First-principles data

Task: estimate the LDA result for CdZnO2 (Pmc21).
Answer: volume 13.4 Å³ per atom